Calculated properties

Calculations on ordered Ga$_{0.75}$Al$_{0.25}$N in P3m1 (+2.4% (0001) biaxial strain) with DFT (r2SCAN) yield an energy relative to the unstrained structure of 17.33 meV per atom and a mean in-plane stress (negative in compression) of 10.12 GPa.
With DFT-PBEsol, we obtain for Au$_2$In$_2$Sb in P-3m1 (uniaxial [11-20] strain of -4.5%) (remark: doubtful: the k-mesh, or the interpolation on it, may be too coarse) an energy relative to the unstrained structure of 0.690 meV per atom and a uniaxial tensile stress (negative in compression) of -0.684 GPa.
Calculations on NiGaO3 in P63/mmc (+0.5% biaxial strain in the (11-20) plane) with SevenNet-0 (machine-learned potential) yield an energy relative to the unstrained structure of 0.178 meV per atom and a mean in-plane stress (negative in compression) of 0.558 GPa.
Calculations on InGaZnO$_4$ in R3m (uniaxial [11-20] strain of -1.5%) with optB88-vdW yield an energy relative to the unstrained structure of 1.305 meV per atom and a uniaxial tensile stress (negative in compression) of -2.311 GPa.
With DFT-PBEsol, we obtain for Rb$_2$ZrCl$_2$I$_4$ in C2/m (under biaxial strain of +1.5% in the (001) plane, other dimensions fixed) an energy relative to the unstrained structure of 1.520 meV per atom and a mean in-plane stress (negative in compression) of 0.417 GPa.
With DFT-PBEsol, we obtain for Pb$_5$SnS$_2$Te$_4$ in Pm (-2.4% (100) biaxial strain) an energy relative to the unstrained structure of 8.147 meV per atom and a mean in-plane stress (negative in compression) of -1.768 GPa.
With DFT-PBEsol, we obtain for wurtzite CdSe in P63mc (-0.75% uniaxial strain along [11-20]) an energy relative to the unstrained structure of 0.212 meV per atom and a uniaxial tensile stress (negative in compression) of -0.322 GPa.
Calculations on BaMg$_2$O$_3$ in Immm (-1.5% (010) biaxial strain) with DFT-PBEsol yield an energy relative to the unstrained structure of 4.020 meV per atom and a mean in-plane stress (negative in compression) of -3.285 GPa.
Calculations on vacancy-ordered double perovskite Rb$_2$SnCl$_6$ (uniaxial [001] strain of +2%) with r²SCAN+D3(BJ) yield an energy relative to the unstrained structure of 0.601 meV per atom and a uniaxial tensile stress (negative in compression) of 0.353 GPa.
Calculations on ordered CdSn$_{0.5}$Ge$_{0.5}$P$_2$ in I-4 (+3.6% (100) biaxial strain) with OFR2 yield an energy relative to the unstrained structure of 16.68 meV per atom and a mean in-plane stress (negative in compression) of 3.001 GPa.
With SevenNet-0+D3(BJ) (machine-learned potential), we obtain for ScSb$_2$Se$_2$S$_2$Br in C2/m (uniaxial [010] strain of +2%) an energy relative to the unstrained structure of 1.548 meV per atom and a uniaxial tensile stress (negative in compression) of 1.055 GPa.
Calculations on BSe in R-3m (-0.8% (0001) biaxial strain) with DFT (LDA) yield an energy relative to the unstrained structure of 1.976 meV per atom and a mean in-plane stress (negative in compression) of -2.419 GPa.
With DFT-PBEsol, we obtain for Cd2HgZnSe4 in Cm (+1.6% biaxial strain in the (001) plane) an energy relative to the unstrained structure of 2.661 meV per atom and a mean in-plane stress (negative in compression) of 0.990 GPa.
Calculations on BaCu$_2$O$_2$ in I4$_1$/amd (+6.75% [001]/[100] shear strain) with SevenNet-0+D3(BJ) (machine-learned potential) yield an energy relative to the unstrained structure of 4.698 meV per atom and a shear stress τ of 1.381 GPa.
With DFT-PBEsol, we obtain for Ta$_3$N$_5$ in Cmcm (under biaxial strain of +2.25% in the (010) plane, other dimensions fixed) an energy relative to the unstrained structure of 22.44 meV per atom and a mean in-plane stress (negative in compression) of 12.01 GPa.
With PET-MAD-S 1.6 (machine-learned potential), we obtain for Ag2HgSiSe4 in I-42m (+4.5% shear strain between [110] and [001]) an energy relative to the unstrained structure of 3.187 meV per atom and a shear stress τ of 0.830 GPa.